Calculated properties

crystal; system; theory; remark; shortest H_ads–Ir_surf bond distance [Å]
SiH2(NEt2)2 adsorbed on bare Ir(111); coverage 0.63 per nm², intact; rev-vdW-DF2; at best metastable, as a reacted form is lower in r2SCAN+rVV10; 1.94